Computed values

[PBEsol+SOC] NiFe2Mn in P4mm: density of states within about 0.2 eV of the Fermi level = 1.346 states/eV per atom, largest spin moment on one atom = 2.007 μB, largest orbital moment on one atom, in size = 0.046 μB